Calculated properties

NaCl-type sodium hydride by r2SCAN → density 1.46 g/cc, energy above the convex hull of competing phases -298 meV atom⁻¹, cohesive energy 2.00 eV atom⁻¹; vs expt.: density = 1.396 g/cm³ (rock-salt), cohesive energy = 91.7 kcal/mol, or 1.99 eV per atom (atomization energy per formula unit)
NaAlF4 (C2/m) by r2SCAN → density 2.53 g/cc, energy above the convex hull of competing phases 35 meV atom⁻¹, cohesive energy 4.94 eV atom⁻¹
CaGdPt2 (Fm-3m) by r2SCAN → density 11.54 g/cc, energy above the convex hull of competing phases 42 meV atom⁻¹, cohesive energy 5.46 eV atom⁻¹, DOS at the Fermi level 0.42 per eV per atom
Ga1 La1 Si1 (I41md) by r2SCAN → density 5.83 g/cc, energy above the convex hull of competing phases -14 meV atom⁻¹, cohesive energy 4.62 eV atom⁻¹, DOS at the Fermi level 0.27 per eV per atom